DFT-LDA run on rhombohedral BaNb2O12Sr2Zr2 (R3m) finished: mh* (harmonic average over directions) = 1.306 mₑ
rev-vdW-DF2 run on monoclinic ordered Sn0.5Ge0.5S0.25Se0.75 (Pm) finished: mh* (harmonic average over directions) = 0.416 mₑ
rev-vdW-DF2 run on monoclinic Bi3SbTe6 (Pm), 2D sheet, 1 layer (remark: doubtful) finished: mh* (harmonic average over directions) = 0.442 mₑ
DFT-LDA run on tetragonal ordered MgSn0.5Si0.5N2 (I-4) finished: mh* (harmonic average over directions) = 1.046 mₑ
DFT (PBEsol) run on tetragonal ordered Sr0.5Ca0.5Au2O4 (I-4) (remark: doubtful) finished: mh* (harmonic average over directions) = 3.554 mₑ
GFN1-xTB (tight binding) run on cubic Ag3CuI4 (P-43m) finished: mh* (harmonic average over directions) = 0.709 mₑ, GH = 10.81 GPa, VRH-averaged elastic modulus E = 30.03 GPa, highest zone-center phonon frequency of the computed cell = 172.4 cm^-1, E_mix (ref. CuI and AgI, both F-43m) = -8.194 meV per atom
rVV10 run on Ge4SeS3 (R3m) finished: mh* (harmonic average over directions) = 0.408 mₑ, GH = 22.43 GPa, VRH-averaged elastic modulus E = 56.66 GPa, elastic constant C11 = 92.39 GPa, elastic constant C12 = 30.25 GPa, elastic constant C13 = 28.26 GPa
GFN1-xTB (tight binding) run on monoclinic ordered Hf0.5Ti0.5Si4C5 (Cm) (remark: doubtful) finished: mh* (harmonic average over directions) = 1.724 mₑ
DFT (PBEsol) run on Ge3Si3N8 (R-3m) finished: mh* (harmonic average over directions) = 0.818 mₑ
r2SCAN meta-GGA run on trigonal AgBr2K (P-3m1) finished: mh* (harmonic average over directions) = 1.166 mₑ
DFT (PBEsol) run on SiO2 (I41/amd) (remark: doubtful) finished: mh* (harmonic average over directions) = 2.507 mₑ
PBE+D3(BJ) run on monoclinic ordered BiSbS1.5Te0.75Se0.75 (Pm) (remark: doubtful: the gap is so narrow that the bands may be inverted) finished: mh* (harmonic average over directions) = 0.819 mₑ
DFT (PBE) run on rhombohedral AlBr6Sc (R-3) finished: mh* (harmonic average over directions) = 0.618 mₑ
WC run on tetragonal ordered Mg0.5Zn0.5Se (P-4m2) finished: mh* (harmonic average over directions) = 0.336 mₑ, E_mix (ref. ZnSe and MgSe, both F-43m) = 17.13 meV per atom
r2SCAN meta-GGA run on monoclinic Cd9Hg2S12Zn (Cm) finished: mh* (harmonic average over directions) = 0.357 mₑ, E_mix (ref. Cd3ZnS4 and Cd3HgS4, both Cm) = -3.018 meV per atom
DFT (PBE) run on cubic ordered Ba0.5Sr0.5Zr0.5Ti0.5O3 (F-43m) finished: mh* (harmonic average over directions) = 1.324 mₑ, GH = 93.97 GPa, VRH-averaged elastic modulus E = 235.2 GPa, highest zone-center phonon frequency of the computed cell = 773.7 cm^-1, Poisson's ratio (Hill) = 0.251, longitudinal wave speed cL in a polycrystal = 7.156 km s⁻¹